Sc2TeS2 [Immm] was studied in r2SCAN meta-GGA, where its V/N equals 25 A^3/atom. WFe42Ge13As2 [I4mm, #107] was studied in r2SCAN meta-GGA, where its calculated bandgap equals 0.0 eV. MoTe5O18 [Pc] was studied in HSE06 hybrid DFT, where its calculated E_g (with SOC) equals 3.08 eV. α-ThSi2-type LaSi2 (temperature: 1200) was studied in PET-MAD corrected by r2SCAN, where its max(α_a, α_b, α_c) − min(α_a, α_b, α_c) for 300–1200 K (MD, DFT-corrected potential) equals 18.5 10⁻⁶/K.